DFT results

crystal	space group	case	theory	density of states within about 0.2 eV of the Fermi level [states/eV per atom]	spin polarisation near the Fermi level [%]	largest spin moment on one atom [μB]
Sc2MnNi2Sn	P-3m1, No. 164	using the Sc2MnRu2Sn cell parameters	LDA	1.116	-45.51	3.198